Q: What does LDA give for the tetragonal (P42/nmc) phase of Hf0.5Zr0.5O2 doped with Ga on 6.25% of cation sites, with 1.56% of the O sites vacant for charge compensation (coherent with the (001) plane of the polar phase at -2% biaxial strain, in its own most stable orientation, one SQS supercell (Hf15Zr15Ga2O63)) (remark: the same calculation in r2SCAN+rVV10 missed its lab check)?
A: The mean static dielectric constant at fixed strain is 40.0, the out-of-plane static dielectric constant at fixed strain, with the fourfold axis along the film normal is 19.4, the ε_min^S (static, smallest principal value) is 19.4, the median principal value of the static relative permittivity tensor, constant strain is 43.7 and the ε_max^S (static, largest principal value) is 57.1.

Task: estimate the LDA result for polar orthorhombic (Pca21) Hf0.5Zr0.5O2 with N on 3.12% of the anion sites and compensating vacancies on 1.56% of the O sites (stress-free, one quasi-random Hf16Zr16O61N2 cell).
Answer: mean static dielectric constant at fixed strain 22.6, low-frequency dielectric constant along [100], the long axis, at constant strain 20.2, static dielectric tensor component ε22 at constant strain 24.2 and static dielectric constant along the polar c axis at fixed strain 23.5